Simulation summary

According to r2SCAN with HSE06 band edges, Eu on β-Ga2O3(100) (remark: this method failed its lab check) has a Schottky barrier Φ_n of -0.02 eV and a Schottky barrier Φ_p of 4.21 eV.
At the a dielectric-dependent hybrid+SOC level, the interface of CaZr0.75Sn0.25O3 with BaTiO3 on BaTiO3(001) (remark: this method failed a lab check: barrier for electrons) shows a conduction band step from CaZr0.75Sn0.25O3 to BaTiO3 of -2.405 eV.